First-principles data

triclinic HgCd2SSe2 (No. 1) by PET-OMat-S+D3(BJ) (machine-learned potential) → average volume per atom 27.7 Å^3/atom
trigonal Y3PdZn3Si2 (No. 157), neutral Y vacancy (V_Y), 27-atom cell, from the pure elements by hybrid DFT (HSE06) (remark: doubtful: it includes the strain energy of another functional's geometry) → defect formation enthalpy ΔH_f 4.01 eV
orthorhombic LaGa (No. 63) by r2SCAN+SOC → average volume per atom 25.4 Å^3/atom
triclinic SrMgHfZrSb4 (No. 2) by DFT (r2SCAN) → formation enthalpy -0.70 eV atom⁻¹
monoclinic ordered GaAs0.4Sb0.6 (No. 8), neutral As-on-Sb antisite (As_Sb) (site 1 of 3), 30-atom cell, from the pure elements by PET-MAD-S 1.6 (machine-learned potential) → defect formation enthalpy ΔH_f -0.42 eV
1T'-TaTe2 (C2/m), La substituting for Ta (site 2 of 2), 16.7% La by optB88-vdW → density of states within about 0.4 eV of the Fermi energy 0.582 states/eV per atom
monoclinic In3Ga3SSe5 (No. 8), freestanding sheet, 1 layer by HSE06+D3 → cleavage energy 0.18 J m-2
orthorhombic Co3PdZr2Si4 (No. 21) by PET-OMat-S (machine-learned potential) → formation enthalpy -0.77 eV atom⁻¹